Formula  Space group  System  Functional  Computed E_gap [eV]
AuAg4 intermetallic  I4/m, tetragonal  at 5 GPa  PBEsol  0.00
AgICl6  Fm-3m, cubic  -  HSE06  0.59
Sr2BiSbO6  C2/m, monoclinic  -  BLYP  2.20
Ca4N2BrI  R-3m, rhombohedral  -  r2SCAN+SOC  2.60
zirconium molybdate  C2/m, monoclinic  -  LDA  2.90
BaSr3O4  Pm-3m  -  DD-PBE0  4.89
BiAlS3 (bismuth aluminum sulfide)  P21/m, monoclinic  -  r2SCAN0  2.95
ScAuCu intermetallic  P4/mmm, tetragonal  -  HISS  0.00
CdHg2ZnS4 (cadmium mercury zinc sulfide)  Cm, monoclinic  -1% uniaxial strain along [100]  r2SCAN  0.74
Y3Sb2Se  P-3m1, trigonal  -  HSE12s+SOC  0.00
GeSi2  P-3m1, trigonal  -  GLLB-SC  0.94
InAl3Sb4  Pmm2  +1.6% uniaxial strain along [100], other dimensions held  PBE0  2.02
TiNbRu2 intermetallic  P4/mmm, tetragonal  -  PBEsol  0.00
magnesium cyanamide  R-3m, rhombohedral  +0.75% shear strain between [11-20] and [1-100]  HSE06  5.14
BaSr5Si2O10  Fmm2, orthorhombic  -2.4% biaxial strain in the (001) plane  HSE06  5.27
ZnInF6 (zinc indium fluoride)  R-3, rhombohedral  -  HSE06  0.00